Q: What does PBEsol + dilute-defect thermodynamics give for cubic trinickel silicide (space group Pm-3m) (Ni-rich by 0.2 at.%) (remark: the same calculation in r2SCAN missed its lab check on diffusion in compounds)?
A: The sum of effective vacancy formation energy and migration energy for diffusion via Ni vacancies at 300 °C is 3.04 eV, the sum of effective vacancy formation energy and migration energy for diffusion via Si vacancies at 300 °C is 3.76 eV, the apparent diffusion activation energy at 300 °C, Si antisite–vacancy complex mechanism, formation plus migration is 5.14 eV, the effective Ea of diffusion by the divacancy mechanism at 300 °C, sum of formation and migration energies is 4.10 eV, the Ea = E_f + Em for diffusion by the Ni interstitial mechanism at 300 °C, effective value is 3.51 eV and the Ea = E_f + Em for diffusion by the Si interstitial mechanism at 300 °C, effective value is 5.50 eV.

Task: estimate the r2SCAN + dilute-defect thermodynamics result for orthorhombic dinickel silicide (space group Pnma) (Ni-rich by 0.2 at.%) (remark: this method missed its lab check on diffusion in compounds).
Answer: effective activation energy of Ni vacancy diffusion along the c axis at 300 °C (formation + migration) 2.29 eV, apparent c-axis diffusion activation energy at 300 °C, Si antisite–vacancy complex mechanism, formation plus migration 5.68 eV, Q_eff (Ni interstitial, ∥ c, 300 °C), formation plus migration 3.35 eV and Q_eff (Si interstitial, ∥ c, 300 °C), formation plus migration 5.83 eV

Q: What does r2SCAN + dilute-defect thermodynamics give for orthorhombic Al3Ni (space group Pnma) (Ni-rich by 0.2 at.%) (remark: this method missed its lab check on diffusion in compounds; a lower path may exist)?
A: The Ea^eff (V_Ni, a axis, 300 °C), formation + migration is 4.68 eV, the effective activation energy for diffusion along a via the Al antisite-vacancy pair at 300 °C (formation + migration) is 7.63 eV and the effective activation energy for diffusion along a via the Ni antisite-vacancy pair at 300 °C (formation + migration) is 2.17 eV.